Calculations on LiAgSO4 (space group I-4) with PBEsol yield a static dielectric constant of 5.8.

Calculations on BaAl2HfO6 (space group R-3) with PBEsol yield a static dielectric constant of 13.3.